Calculated properties

formula, symmetry, case, theory, remark, result
adsorbate-free Si(001)-(2x1), -, "gain peak (mostly the Si-H stretch of SiH bonded to three Si) in the infrared difference spectrum (after less before, reacting groups only, field normal to the surface, 20 cm-1 line width) of the step NH3(g) → NH2* + H* (at the two atoms of one dimer (bare Si and bare Si)), simulation cell of 2.4 nm²", r2SCAN+rVV10, the product may have lower forms, harmonic wavenumber 2155 cm-1
clean W(110), -, "reaction HfCp(NMe2)3 → C11H22HfN3* + H* (by C-H scission; HfCp(NMe2)3 = (cyclopentadienyl)tris(dimethylamido)hafnium) at a full inhibitor layer of HCOOH (bound by HCOOH → CHO2* + ½ H2; 7.4 per nm²), less one molecule per cell,, supercell area of 1.48 nm²", rev-vdW-DF2//r2SCAN+rVV10, "not checked against measurements; a product has no bond to the surface, and might desorb", reaction energy (from the separated reactants to the adsorbed products) 0.00 eV
gaseous VO(NH2)3, -, name: triamidooxovanadium, B2GP-PLYP-D3(BJ)//ωB97X-D3(BJ), not checked against measurements, vertical electron affinity -0.61 eV; adiabatic electron affinity 0.55 eV; anion vertical detachment energy 1.20 eV
TaHgS2, R-3m, relaxed using the r2SCAN functional, LAK, "without dispersion, so weakly bound layers or chains may lie too far apart; the lattice has imaginary phonons at 295 K in one or more functionals", mean Fermi velocity 6.05 ×10⁵ m/s
gas-phase reaction Zr(MeCp)2Me(OMe) + NH3 → Zr(MeCp)Me(NH2)(OMe) + MeCpH, -, -, PBE0-D3(BJ), not checked against measurements, reaction enthalpy at 298 K 87.1 kJ/mol; reaction entropy at 298 K and 1 bar 63 J/(mol K)
CH3CH2OH adsorbed on Mo(110) precovered with 5.3 Br per nm², -, 1.12 nm² cell, rev-vdW-DF2, "this method missed its lab check on clean surfaces; the layer rearranges into a higher form than its reference, and a lower one may exist", adsorption energy (negative if bound) -0.76 eV; change in adsorption energy from the clean surface (positive if weaker) 0.17 eV
amorphous In-Ga-Zn oxide (In:Ga:Zn = 1:1:4), -, "In atom (with a share of the trapped electrons; neighbours O at 2.05, 2.06 and 2.08 Å; nearest metal In at 2.66 Å; 2.49 Å from the defect) at interstitial H (charge -1; as a hydroxyl; nearest metals Zn at 2.2 Å, Zn at 2.3 Å, In at 2.5 Å, Zn at 2.7 Å and Zn at 2.9 Å)", r²SCAN, "a learned potential made the glass; metals trap two of the electrons, and in HSE06 such forms are almost never as stable as charge +1; includes a lasting rearrangement of the glass", gain of s electrons in the atom's sphere (relative to the same atom without the defect) 0.12
F-atom loss on electron ionization of gaseous RhF(CO)2 (products: Rh(CO)2⁺ + F + 2 e⁻), -, -, CCSD(T)//ωB97X-D3(BJ), not checked against measurements; a ground state's spin is unsure, thermochemical threshold energy at 0 K 12.27 eV
"HfO2 (polar orthorhombic, No. 29) doped with Sc and Ta on 6.25% and 6.25% of the cation sites respectively", -, "zero stress, one Hf28Sc2Ta2O64 SQS supercell, coherent switching path through the t-phase", DFT-LDA, the same calculation in r2SCAN+rVV10 missed its lab check; real films switch at far lower fields, intrinsic coercive field from the path's steepest slope (forward) 18.2 MV/cm; intrinsic coercive field from the path's steepest slope (backward) 20.0 MV/cm
F⁻ attack on a GeF3-OGe(OH)3 cluster representing GeO2 with Ge–O bond rupture in aqueous medium, -, "extra explicit waters: 3, etchant: 1 M, mechanism: associative", LC-ωPBE-D3(BJ)/SMD//B3LYP-D4, this method missed its lab check, "Gibbs energy of the reactant complex relative to the separated reactants (25 °C) 20.9 kJ/mol; Gibbs energy of the first intermediate relative to the separated reactants (adduct, 25 °C) -55.9 kJ/mol; Gibbs energy of the second transition state relative to the separated reactants (Ge-O forms, 25 °C) -45.6 kJ/mol; Gibbs energy of the second intermediate relative to the separated reactants (adduct, 25 °C) -77.3 kJ/mol; Gibbs energy of the third transition state relative to the separated reactants (3 H transfers, 25 °C) -46.7 kJ/mol; Gibbs energy of the third intermediate relative to the separated reactants (adduct, 25 °C) -61.3 kJ/mol"
Si vacancy near the interface of SiO2 on 4H-SiC(11-20), -, "site coordinated to 4 C in the 4H-SiC layer, at a distance of 3.8 Å from interface 2", HSE, one site in one model; this method missed its lab check, transition level above valence band of 4H-SiC (-1/-2) 2.30 eV; transition level below conduction band of 4H-SiC (-1/-2) 0.83 eV; transition level above valence band of amorphous SiO2 (-1/-2) 4.42 eV; transition level below conduction band of amorphous SiO2 (-1/-2) 3.05 eV; transition level above valence band of 4H-SiC (-2/-3) 2.82 eV; transition level below conduction band of 4H-SiC (-2/-3) 0.32 eV
capture of a free electron by vapor-phase W(CO)2(N2) with dissociation to W(CO)2⁻ + N2, -, -, B2GP-PLYP-D3(BJ)//ωB97X-D3(BJ), not checked against measurements, thermochemical threshold energy at 0 K -0.03 eV
wurtzite Al0.67Sc0.33N co-doped with Mg (2.08% of cation sites) and Hf (2.08% of cation sites), -, "zero stress, one Al30Sc16HfMgN48 special quasirandom structure (SQS)", r2SCAN+rVV10, not checked against measurements, lattice constant a 3.280 Å; lattice constant c 4.993 Å
Rh (rhodium), Fm-3m, "vacancy-assisted Mo migration, on the Rh sublattice, in a pair with one Rh vacancy", RPBE on r2SCAN geometries, "not checked against measurements; a lower, disordered structure isn't counted", migration barrier (in all three dimensions) 1.87 eV; top of the highest hop in which the guest moves (above the lowest guest-vacancy pair) 1.87 eV; solute-vacancy binding energy (positive if they attract) -0.05 eV
the reaction PH* → H* + P* on Si-terminated MnP-type RhSi(011) (axes b < a < c), -, -, RPBE//rev-vdW-DF2, -, activation barrier from the adsorbed reactant 0.56 eV
orthorhombic tantalum nickel selenide, -, "relaxed using the r2SCAN functional, a the shortest axis and c the longest", PBEsol + Boltzmann transport with a constant mean free path, "the same calculation in r2SCAN missed its lab check; without dispersion, so weakly bound layers or chains may lie too far apart; the mean Hall coefficient's sign depends on the scattering that is assumed; so anisotropic that a polycrystal's value can lie far from the mean", ordinary weak-field Hall coefficient at 295 K (negative if electron-like) (field along a) -147 ×10⁻¹⁰ m³/C; ordinary weak-field Hall coefficient at 295 K (negative if electron-like) (field along b) 60.6 ×10⁻¹⁰ m³/C; ordinary weak-field Hall coefficient at 295 K (negative if electron-like) (field along c) -34.3 ×10⁻¹⁰ m³/C; ordinary weak-field Hall coefficient at 295 K (negative if electron-like) (averaged over directions) -40.2 ×10⁻¹⁰ m³/C